Compound; Symmetry; System; Method; Result
orthorhombic nickel iridium boride Ni3Ir3B5; Cmcm; (130) facet, slab: large; DFT (r2SCAN); "ΔE_H2O* (r2SCAN) -0.64 eV; ΔE_NH3* (r2SCAN) -0.82 eV; ΔEad(H2O) − ΔEad(NH3) from DFT with r²SCAN 0.18 eV"
rhombohedral copper oxide Cu7O4; R-3m; (10-11) facet, slab: large; DFT (r2SCAN); ΔE_H2O* (r2SCAN) -0.67 eV
tetragonal intermetallic TaW2Ir; P4/nmm; (001) facet, slab: large; DFT (r2SCAN); "ΔE_H2O* (r2SCAN) -0.69 eV; ΔE_NH3* (r2SCAN) -1.23 eV; ΔEad(H2O) − ΔEad(NH3) from DFT with r²SCAN 0.54 eV"
monoclinic osmium rhodium germanide OsRh31Ge16; Pm; (110) facet, slab: large; DFT (r2SCAN); "ΔE_H2O* (r2SCAN) -0.55 eV; ΔE_NH3* (r2SCAN) -1.15 eV; ΔEad(H2O) − ΔEad(NH3) from DFT with r²SCAN 0.60 eV"
orthorhombic nickel rhodium oxide Ni2RhO4; Imma; (110) facet, slab: large; DFT (r2SCAN); "ΔE_H2O* (r2SCAN) -1.12 eV; ΔE_NH3* (r2SCAN) -1.64 eV; ΔEad(H2O) − ΔEad(NH3) from DFT with r²SCAN 0.51 eV"
trigonal platinum copper silicide Pt2CuSi2; P-3m1; (0001) facet, slab: large; DFT (r2SCAN); ΔE_H2O* (r2SCAN) -0.47 eV
pyrite-type iridium dioxide; -; (111) facet; DFT (r2SCAN); "ΔE_H2O* (r2SCAN) -1.59 eV; ΔE_NH3* (r2SCAN) -2.12 eV; ΔEad(H2O) − ΔEad(NH3) from DFT with r²SCAN 0.53 eV"
orthorhombic intermetallic Co23OsPt8; Amm2; (100) facet, slab: large; DFT (r2SCAN); "ΔE_H2O* (r2SCAN) -0.69 eV; ΔE_NH3* (r2SCAN) -1.32 eV; ΔEad(H2O) − ΔEad(NH3) from DFT with r²SCAN 0.63 eV"
tetragonal Co4Pt20SiP3; P4/mmm; (001) facet, slab: large; DFT (r2SCAN); ΔE_H2O* (r2SCAN) -0.46 eV
orthorhombic tungsten silicide W2Si; Fddd; slab: large; DFT (r2SCAN); "ΔE_H2O* (r2SCAN) -1.07 eV; ΔE_NH3* (r2SCAN) -1.58 eV; ΔEad(H2O) − ΔEad(NH3) from DFT with r²SCAN 0.50 eV"
rhombohedral WB2 (tungsten diboride); R-3m; (01-111) facet, slab: large; DFT (r2SCAN); "ΔE_H2O* (r2SCAN) -0.89 eV; ΔE_NH3* (r2SCAN) -1.50 eV; ΔEad(H2O) − ΔEad(NH3) from DFT with r²SCAN 0.61 eV"
tetragonal lanthanum copper oxide La4Cu2O; I4/mmm; (112) facet; DFT (r2SCAN); "ΔE_H2O* (r2SCAN) -0.87 eV; ΔE_NH3* (r2SCAN) -0.83 eV; ΔEad(H2O) − ΔEad(NH3) from DFT with r²SCAN -0.040 eV"
monoclinic titanium platinum gold carbide Ti12Pt2Au4C9; C2/m; (001) facet; DFT (r2SCAN); ΔE_H2O* (r2SCAN) -0.26 eV
Co5Ir2Pd8; I4/m; (213) surface, slab: large; DFT (r2SCAN); "ΔE_H2O* (r2SCAN) -0.50 eV; ΔE_NH3* (r2SCAN) -1.12 eV; ΔEad(H2O) − ΔEad(NH3) from DFT with r²SCAN 0.62 eV"
MnCo10B3; Fm-3m; (111) surface; DFT (r2SCAN); ΔE_H2O* (r2SCAN) -0.55 eV
trigonal intermetallic MgPt5Ag3; P31m; slab: large; DFT (r2SCAN); "ΔE_H2O* (r2SCAN) -0.80 eV; ΔE_NH3* (r2SCAN) -0.96 eV; ΔEad(H2O) − ΔEad(NH3) from DFT with r²SCAN 0.16 eV"
orthorhombic iron cobalt boride FeCo3B2; Fmm2; (131) facet, slab: large; DFT (r2SCAN); "ΔE_H2O* (r2SCAN) -0.72 eV; ΔE_NH3* (r2SCAN) -1.11 eV; ΔEad(H2O) − ΔEad(NH3) from DFT with r²SCAN 0.39 eV"
orthorhombic rhodium iridium boride RhIrB2; Pmma; (100) facet; DFT (r2SCAN); ΔE_H2O* (r2SCAN) -0.53 eV